DFT results

clean a-InGaZnO$_4$ slab, surface Zn atom (bonded to 3 O, and to O of the adsorbate; 1.6 Å below the adsorbate-free surface's top heavy atom) beside reacted acetic acid (split into C2H3O2 (on In and Zn) and H (on O)), surface coverage 0.86 nm⁻² by r²SCAN on r²SCAN+rVV10 geometries (remark: one small patch, and a learned potential made the glass; other products may be lower) → ground-state q$_{Bader}$(Zn) 1.33 e, Zn Bader charge (core-hole state, incl. hole charge) 1.91 e
(0001)-oriented wurtzite-phase ZnO, surface-hydroxylated to 5.6 bridging OH groups/nm², surface Zn atom (bonded to 3 O; 1.5 Å below the adsorbate-free surface's top heavy atom) beside reacted AlMe2Cl (split into C2H6Al (on O) and Cl (on Zn)), surface coverage 0.92 nm⁻² by r²SCAN on r²SCAN+rVV10 geometries (remark: the slab has an unscreened polarization field; other products may be lower) → ground-state q$_{Bader}$(Zn) 1.25 e, Zn Bader charge (core-hole state, incl. hole charge) 1.81 e